Calculations on monoclinic scandium titanium nitride ScTi3N4 in No. 12 with DFT-r2SCAN yield a volumetric mass density of 5.14 g/cc, a ΔE vs. competing phases of 9 meV atom⁻¹, a cohesive energy of the solid of 6.65 eV atom⁻¹ and a total DOS at the Fermi energy of 0.39 per eV per atom.
Calculations on monoclinic BiBO3 (bismuth orthoborate) in No. 14 with DFT-r2SCAN yield a volumetric mass density of 6.77 g/cc, a ΔE vs. competing phases of 0 meV atom⁻¹ and a cohesive energy of the solid of 5.38 eV atom⁻¹.
With DFT-r2SCAN, we obtain for CaRh6SiSb3 in P-6m2 a volumetric mass density of 9.30 g/cc, a ΔE vs. competing phases of -13 meV atom⁻¹, a cohesive energy of the solid of 4.99 eV atom⁻¹ and a total DOS at the Fermi energy of 0.38 per eV per atom.
With r2SCAN+U, we obtain for triclinic lithium tungsten oxide Li7W5O16 in No. 1 a volumetric mass density of 6.94 g/cc and a ΔE vs. competing phases of 57 meV atom⁻¹.
Calculations on orthorhombic magnesium zinc tin oxide MgZnSnO4 in No. 74 with r2SCAN+rVV10 yield a volumetric mass density of 5.69 g/cc, a ΔE vs. competing phases of -11 meV atom⁻¹ and a cohesive energy of the solid of 4.81 eV atom⁻¹.
Calculations on orthorhombic copper manganese indium selenide CuMnInSe3 in No. 20 with r2SCAN+rVV10 yield a volumetric mass density of 5.36 g/cc, a ΔE vs. competing phases of 12 meV atom⁻¹ and a cohesive energy of the solid of 3.71 eV atom⁻¹.
Calculations on orthorhombic yttrium titanium niobium oxide YTiNbO6 in No. 33 with r2SCAN+U yield a volumetric mass density of 5.13 g/cc and a ΔE vs. competing phases of 8 meV atom⁻¹.
With r2SCAN+rVV10, we obtain for orthorhombic RbSmGeSe4 in No. 19 a volumetric mass density of 4.98 g/cc and a ΔE vs. competing phases of -23 meV atom⁻¹. Experimentally, it has a density of 4.95 g/cm³ (orthorhombic, calculated from X-ray cell).